ωB97M-V/SMD//B3LYP-D4 with no outer waters run on [Sc(C2H7O7P2)(H2O)6]²⁺ in aqueous solution, square antiprismatic, singlet, ligand bound by 2 phosphoryl O, protonated at alcohol O and phosphoryl O ×3; ligand, in any protonation state: 1-hydroxyethane-1,1-diphosphonate finished: lowest Wiberg bond order from Sc to the ligand's phosphoryl O = 0.38, maximum Wiberg bond index between Sc and ligand phosphoryl O = 0.45, minimum Sc–water Wiberg bond order = 0.28, max. WBI(Sc–OH2) = 0.32